Calculated properties

1. a Si dangling bond (backed by two O and one Si) near the interface of SiO2 on Si0.75Ge0.25(110) strained to Si, 1.4 Å into the amorphous SiO2 from interface 1, total charge 0, reaction: Si-H + H′2 → Si-H′ + HH′: r2SCAN+rVV10 (remark: one path at one site in one model; the same calculation in HSE06 missed its lab check) forward barrier 1.93 eV, reverse barrier 2.36 eV, reaction energy (final less initial state) -0.43 eV
2. aqueous [Cu(C7H4O3)(H2O)4], octahedral, doublet, ligand bound by 1 carboxyl O and 1 phenolic O; ligand, in any protonation state: salicylate: B3LYP-D4/C-PCM with no outer waters highest harmonic wavenumber 3845 cm-1
3. gas-phase reaction Mo(OtBu)4 → Mo(OH)(OtBu)3 + Me2C=CH2: transition-state theory on ωB97M-V (remark: not checked against measurements; the functionals disagree widely; a ground state's spin is unsure; the program warned about an electronic state; the products need a change of spin) log10 of the high-pressure rate constant in s⁻¹ (200 °C) -12.1, log10 of the high-pressure rate constant in s⁻¹ (300 °C) -7.6, log10 of the high-pressure rate constant in s⁻¹ (400 °C) -4.4
4. adsorbate-free Al (111) facet, Cl atom (bonded to Al of the surface) of the adsorbed product of the step MoCl5 → MoCl4* + Cl*, surface concentration Γ = 0.91 nm⁻²: r2SCAN on r2SCAN+rVV10 geometries (remark: the product may have lower forms) Bader charge of Cl (ground state) -0.81 e, Bader charge of Cl (with the core hole, counting its charge) -0.09 e, adsorbate's gain of Bader electrons with the core hole (which overstates the charge transfer) 0.41
5. α-cristobalite SiO2(101) with 4.9 single Si-OH groups per nm², etch step (*CH2)2(*O)SiF + HF(g) + H2O(g) → (*CH2)(*O)SiF2 + *CH3 + H2O(g) (HF breaking the Si-C back bond, with H2O as the proton's relay; CH2 in place of two of the site's O neighbours), in-plane supercell area: 1.63 nm2: HSE06-D3(BJ)//r2SCAN+rVV10 (remark: not checked against measurements) co-adsorption energy of both molecules before reaction (negative if bound) -1.29 eV, reaction energy (from the separated reactants to the separated products) -0.83 eV, reaction energy (from the separated reactants to the adsorbed products, before desorption) -1.36 eV, desorption energy of the gaseous product 0.52 eV
6. model Ru native oxide: disordered RuO2 overlayer on Ru(0001), 3.8 OH per nm², reaction OH* + AcOH → OAc* + H2O (AcOH = acetic acid), cell footprint 1.57 nm², gas pressure set to 10 Pa: transition-state theory on r2SCAN+rVV10 (remark: this method missed its lab check on sticking probabilities; an upper limit; no saddle was found; one patch of a glass that a learned potential made; the path is probably at a poor site) log10 of the net rate per site in s⁻¹, ignoring competing reactions (150 °C) 4.2, log10 of the net rate per site in s⁻¹, ignoring competing reactions (250 °C) 4.5, log10 of the net rate per site in s⁻¹, ignoring competing reactions (350 °C) 4.4, log10 of the net rate per site in s⁻¹, ignoring competing reactions (450 °C) 4.4
7. Mg-doped InGaZnO4 (R3m, 6.25% of Zn sites, 7.7×10²⁰ cm⁻³), periodically doped crystal with unmixed Ga and Zn layers, dopants neutral, r2SCAN cell kept as before doping: DFT (r2SCAN) (remark: not checked against measurements) mean linear lattice strain if the cell were freed -0.013 %, lattice strain along c if the cell were freed -0.123 %, lattice strain perpendicular to c if the cell were freed 0.041 %, linear lattice strain per dopant density -0.17 Å³, calculated change in the band gap from the dopants' lattice strain alone 0.004 eV
8. vapor-phase ligand metathesis of WCl6 with SiH2Cl2 giving WHCl5 and SiHCl3: ωB97X-D3(BJ) activation entropy at 298 K and 1 bar (from separated reactants, singlet path) -169.5 J/(mol K), zero-point contribution to the activation enthalpy (from separated reactants, singlet path) 5.8 kJ/mol